the reaction ScCp2Cl(g) + 5 Al(CH3)3(g) + 1/2 H2(g) → Al3Sc(s) + AlCp(g) + AlCl(g) + CpH(g) + 15 CH3(g) was studied in RPBE//rev-vdW-DF2 (remark: this method missed its lab check, putting depositions too far uphill), where its ΔE_rxn (electronic) equals 28.20 eV, its free energy change of the reaction at 200 °C, 1 bar of each gas equals 19.57 eV, its free energy change of the reaction at 300 °C, 1 bar of each gas equals 18.04 eV and its free energy change of the reaction at 400 °C, 1 bar of each gas equals 16.54 eV.